First-principles data

| crystal | symmetry | method | result |
|---|---|---|---|
| Ti4GeSiC2 | P-6m2 | r2SCAN | interband ε2 (3 eV) 15; interband ε2 (5 eV) 12 |
| LaGaAl2 | Cmcm | r2SCAN | interband ε2 (0.5 eV) 35; interband ε2 (0.75 eV) 34; interband ε2 (1 eV) 40; interband ε2 (1.25 eV) 37; interband ε2 (1.5 eV) 41; interband ε2 (2 eV) 29 |
| monoclinic La5Zn5Ga2 | C2/m | r2SCAN | interband ε2 (3 eV) 8.5; interband ε2 (5 eV) 8.4 |
| La2RhPd3Ge4 | P-4m2 | r2SCAN | interband ε2 (0.5 eV) 68; interband ε2 (0.75 eV) 48; interband ε2 (1 eV) 28; interband ε2 (1.25 eV) 22; interband ε2 (1.5 eV) 18; interband ε2 (2 eV) 13 |
| MgAuIn | F-43m | r2SCAN | interband ε2 (3 eV) 7.5; interband ε2 (5 eV) 3.7 |
| monoclinic Ca2PtGe | P2_1/m | r2SCAN | interband ε2 (3 eV) 7.5; interband ε2 (5 eV) 5.6 |
| ZrCuAl2 | R-3m | r2SCAN | interband ε2 (3 eV) 17; interband ε2 (5 eV) 12 |
| tetragonal Ti3Mn2Ag | P4/mmm | r2SCAN | interband ε2 (0.5 eV) 55; interband ε2 (0.75 eV) 37; interband ε2 (1 eV) 31; interband ε2 (1.25 eV) 33; interband ε2 (1.5 eV) 30; interband ε2 (2 eV) 29 |
| hexagonal Sr2Au3Zn6 | P-62m | r2SCAN | interband ε2 (0.5 eV) 115; interband ε2 (0.75 eV) 71; interband ε2 (1 eV) 39; interband ε2 (1.25 eV) 25; interband ε2 (1.5 eV) 23; interband ε2 (2 eV) 15 |
| orthorhombic SrGa2Sn | Pnma | r2SCAN | interband ε2 (3 eV) 17; interband ε2 (5 eV) 5.3 |
| tetragonal YZrAs2 | P4/mmm | r2SCAN | interband ε2 (0.5 eV) 8.0; interband ε2 (0.75 eV) 5.6; interband ε2 (1 eV) 6.8; interband ε2 (1.25 eV) 8.0; interband ε2 (1.5 eV) 8.5; interband ε2 (2 eV) 8.1 |
| rhombohedral NiBO3 | R-3c | r2SCAN+U | interband ε2 (3 eV) 2.7; interband ε2 (5 eV) 1.7 |
| tetragonal SrMgZn2Ga | I4mm | r2SCAN | interband ε2 (3 eV) 13; interband ε2 (5 eV) 3.6 |
| cubic Eu2CdTl | Fm-3m | r2SCAN | interband ε2 (3 eV) 7.8; interband ε2 (5 eV) 4.4 |
| tetragonal Lu3Ru2Cu | P4/mmm | r2SCAN | interband ε2 (3 eV) 8.9; interband ε2 (5 eV) 11 |
| monoclinic RaTeSe2 | Pm | r2SCAN+rVV10 | interband ε2 (0.5 eV) 40; interband ε2 (0.75 eV) 29; interband ε2 (1 eV) 17; interband ε2 (1.25 eV) 11; interband ε2 (1.5 eV) 10; interband ε2 (2 eV) 5.3 |